Simulation summary

| Crystal | System | Functional | Smallest ∠(F–Ti–F) [°] | Largest fluorine–titanium–fluorine bond angle [°] |
|---|---|---|---|---|
| gaseous TiF4(C2H4) | name: (ethylene)tetrafluorotitanium | ωB97X-D3(BJ) | 102 | 116 |